{"formula": "wurtzite zinc monoxide", "case": "vacancy on the zinc sublattice adjacent to hydrogen at an interstitial site, charge +1, spin 1, about Cs symmetry, nucleus: O with 3 Zn at 2.01 to 2.02 Å, with the most spin, mean of 2 alike", "xc": "r2SCAN on HSE06 geometries", "e²qQ/h for ¹⁷O [MHz]": -5.79, "net spin within the atom's Voronoi cell [electrons]": 0.514}
{"formula": "baddeleyite-type hafnium(IV) oxide", "case": "arsenic on the oxygen site, charge +2, spin 1/2, on the O site with 3 Hf at a mean 2.08 Å, about C1 symmetry, nucleus: O with 4 Hf at 2.05 to 2.29 Å, 2.54 Å from the atom with the most spin", "xc": "r2SCAN on HSE06 geometries", "remark": "this charge is never the stable one", "e²qQ/h for ¹⁷O [MHz]": -1.40, "net spin within the atom's Voronoi cell [electrons]": 0.030}
{"formula": "quartz (silicon(IV) oxide)", "sg": "P3221", "case": "boron on the silicon site adjacent to nitrogen on the oxygen site, charge +1, spin 1/2, about C1 symmetry, nucleus: O with 1 B at 1.32 Å and 1 Si at 1.65 Å, 2.4 Å from the atom with the most spin", "xc": "r2SCAN on HSE06 geometries", "e²qQ/h for ¹⁷O [MHz]": -4.99, "net spin within the atom's Voronoi cell [electrons]": 0.012}
{"formula": "alpha-Al2O3", "sg": "R-3c", "case": "Fe on Al's site, charge +1, spin 1, about C1 symmetry, nucleus: O with 3 Al at 1.88 to 2.02 Å and 1 Fe at 1.90 Å, 1.9 Å from the atom with the most spin", "xc": "r2SCAN on HSE06 geometries", "e²qQ/h for ¹⁷O [MHz]": -4.14, "net spin within the atom's Voronoi cell [electrons]": 0.007}